Within r2SCAN+rVV10, a loss peak (mostly the O-H stretch of OH bonded to Si) in the infrared difference spectrum (after less before, reacting groups only, field normal to the surface, 20 cm-1 line width) of the step O-H* + SiMe3(NMe2) → O-SiMe3* + HNMe2 on OH-modified Si(111) with one Si–OH bond at every surface Si atom (1.2 nm² cell) (remark: not checked against measurements; an idealized termination; the product may have lower forms) is found to have an infrared (IR) absorption intensity lost per simulation cell, as for one line of the same height of 46 km/mol.
Within r2SCAN+rVV10, a loss peak (mostly the O-H stretch of hydrogen-bonded OH bonded to two Hf; the higher in wavenumber of 2 such) in the infrared difference spectrum (after less before, reacting groups only, field normal to the surface, 20 cm-1 line width) of the step O-H* + O-MoO2Cl* → (O)2MoO2* + HCl (earlier: MoO2Cl2 binds at O-H and loses Cl as HCl) on ($\bar{1}$11) facet of monoclinic HfO$_2$ hydroxylated to 2.3 terminal and 2.3 bridging OH sites per nm² (1.3 nm² cell) (remark: not checked against measurements; other bonds also changed, which the equation doesn't show; the product may have lower forms) is found to have an infrared (IR) absorption intensity lost per simulation cell, as for one line of the same height of 24 km/mol.
A loss peak (mostly the Si-H stretch of SiH bonded to two Ge and Si) in the infrared difference spectrum (after less before, reacting groups only, field normal to the surface, 20 cm-1 line width) of the step Si-H* + MoO2Cl2 → Si-MoO2Cl* + HCl on Si0.5Ge0.5(100)-(2×1), with one H on each dimer atom (1.2 nm² cell) was studied in r2SCAN+rVV10 (remark: not checked against measurements; one random arrangement of the alloy; the product may have lower forms), where its infrared (IR) absorption intensity lost per simulation cell, as for one line of the same height equals 19 km/mol.
Within r2SCAN+rVV10, a loss peak (mostly the Ge-H stretch of GeH bonded to three Ge) in the infrared difference spectrum (after less before, reacting groups only, field normal to the surface, 20 cm-1 line width) of the step Ge-H* + Hf(NMe2)4 → Ge-Hf(NMe2)3* + HNMe2 on Ge(111), with one H on each top Ge atom (1.2 nm² cell) (remark: not checked against measurements; the product may have lower forms) is found to have an infrared (IR) absorption intensity lost per simulation cell, as for one line of the same height of 120 km/mol.